DFT results

compound & symmetry & case & functional & remark & result \\
\hline
calcium dioxide (CaO₂) & C2/c & (001) in-plane biaxial strain of -1.5% & evGW@r²SCAN & - & computed band gap 7.42 eV \\
Cd2STe & P-4m2 & +2.4% uniaxial strain along [100] & TASK & - & computed smallest direct gap 1.754 eV \\
ordered Mg₀.₅Cd₀.₅S₀.₅Se₀.₅ & P3m1 & (0001) in-plane biaxial strain of +2% & GW (G₀W₀@r²SCAN) & - & computed band gap 2.58 eV \\
Ge3Si2C & P3m1 & - & r²SCAN & - & density of states within about 0.2 eV of the Fermi level 0.061 states/eV per atom \\
Cd1 F4 In2 & I4/mmm & - & vdW-DF-cx & - & energy of formation -2.05 eV/atom \\
Ag1 K2 Sb1 & Cmcm & -2.25% [100] uniaxial strain & r²SCAN+SOC & - & energy relative to the unstrained cell 2.135 meV/atom; uniaxial stress, positive in tension -0.904 GPa \\
Na5BiF8 & C2/m & - & SOGGA11 & doubtful & hole mass (harmonic mean over directions) 5.808 m_e \\
Mg2 Y3 Zn1 & P3̄m1 & - & r²SCAN-L & - & volume 25.4 Å³/atom \\
Br1 I1 K4 O1 & I4mm & - & GGA-PBEsol & - & lowest optical phonon at the zone centre (negative if imaginary) 41.56 cm⁻¹ \\
Pd5 Sn1 & C2 & - & HSE & - & elastic Debye temperature 261.8 K \\
Hg1 Mg2 O3 & P4₂/mmc & - & r²SCAN & - & mean electron mass 0.29 m_e \\
Ag1 Au1 Ba1 Sr1 & F4̄3m & - & WC & without LO-TO splitting & top optical phonon 119 cm-1 \\
Cs1 Lu1 S1 Te1 & R3m & - & r²SCAN & - & hole mass (harmonic mean over directions) 0.400 m_e \\
Ir2 Nb1 V5 & P4̄m2 & - & HSE & - & longitudinal speed of sound in a polycrystal 6.423 km/s; transverse speed of sound in a polycrystal 3.577 km/s; elastic Debye temperature 493.2 K \\
Ag1 S4 Sr2 Y1 & P2/m & - & SevenNet-l3i5 (machine-learned potential) & - & lowest optical phonon at the zone centre (negative if imaginary) 18.12 cm⁻¹ \\
ordered InP₀.₁₂₅As₀.₇₅Sb₀.₁₂₅ & R3m & - & r²SCAN & - & energy of formation -0.35 eV/atom \\
C5 Nb2 Si2 Ti1 & P3m1 & - & r²SCAN & - & lowest optical phonon at the zone centre (negative if imaginary) 57.37 cm⁻¹ \\
Au1 In2 Sb1 Sn2 & R3̄m & - & GGA-PBEsol & - & resistivity from phonons at 300 K (in the basal plane) 20.23 μΩ cm; resistivity from phonons at 300 K (along c) 27.61 μΩ cm; electron-phonon coupling constant λ 1.104; electrons' mean free path at 300 K 4.931 nm \\
ordered ZnSe₀.₂₅S₀.₅Te₀.₂₅ & I4̄ & (100) in-plane biaxial strain of +2% & r²SCAN & - & computed smallest direct gap 1.917 eV \\
spinel trihafnium tetranitride & - & - & mBEEF & - & energy of formation -1.83 eV/atom \\
ordered LiIn₀.₅Ga₀.₅Se₂ & I4̄ & +1% [001] uniaxial strain & r²SCAN & - & mean transverse strain -0.421 % \\
ordered TaNi₂Al₁.₅Ga₁.₅ & I4/mmm & - & r²SCAN+rVV10 & - & energy of formation -0.44 eV/atom \\
GeTe2 & Pbcn & +6.75% shear strain between [100] and [001] & r²SCAN & - & mean distance to the nearest neighbour 2.847 Å; shortest distance from Ge to its first shell of neighbours 2.895 Å; longest distance from Ge to its first shell of neighbours 3.196 Å \\
delafossite YCuO2 & R-3m & - & r²SCAN+D3(BJ) & - & static permittivity 10.2 \\
Ga3AlAsSbP2 & Pmm2 & - & HSE & - & computed band gap 1.20 eV \\
Ti4WCu3 & P4/mmm & - & GGA-PBEsol & doubtful & density of states within about 0.2 eV of the Fermi level 1.007 states/eV per atom \\
Sr2LaTaO6 & R-3 & on the lattice of Ca2LaTaO6 & r²SCAN+rVV10 & - & computed smallest direct gap 4.678 eV \\
Y2Pt2Sn & Immm & - & MACE-MPA-0 (machine-learned potential) & - & lowest optical phonon at the zone centre (negative if imaginary) 42.22 cm⁻¹ \\
Al1 Au1 Nb1 & P6₃/mmc & - & PBEsol+DMFT & - & largest lasting moment of a d shell in the paramagnet 0.245 μB; largest instantaneous moment of a d shell 1.795 μB; mass enhancement of the quasiparticles 1.193 \\
Zr₂InN MAX phase & - & - & r²SCAN & - & energy of formation -1.23 eV/atom \\
Br1 H4 I1 Na2 O2 & Pmm2 & - & r²SCAN & - & volume 17.4 Å³/atom \\
Fe6Al3VSi2 & Cmmm & -0.8% uniaxial strain along [001] & GGA-PBEsol & - & lowest optical phonon at the zone centre (negative if imaginary) 185.0 cm⁻¹ \\